Task: estimate the r²SCAN+U+rVV10 result for tetragonal Sr3Cu2O4I2 (I4/mmm).
Answer: shortest Cu–O distance 1.99 Å, shortest Sr–O distance 2.57 Å and shortest Sr–I distance 3.32 Å

Q: What does r²SCAN give for hexagonal Zr3RhPtAuZn3 (P-6)?
A: The electric field gradient Vzz at Zr is 4.07 ×10²¹ V/m², the asymmetry parameter η of the Zr EFG tensor is 0.52, the modulus of the zirconium nuclear quadrupole coupling e²Qq/h is 17.3 MHz, the maximum zirconium nuclear quadrupole resonance (NQR) frequency is 4.96 MHz, the electric field gradient Vzz at Rh is 15.5 ×10²¹ V/m² and the asymmetry parameter η of the Rh EFG tensor is 0.00.